Computed values

Q: What does GGA-PBEsol give for CrIr$_{2}$ (space group C2/m)?
A: The ⟨d$_{NN}$⟩ (Ir site, 12-fold coordination) is 2.657 Å.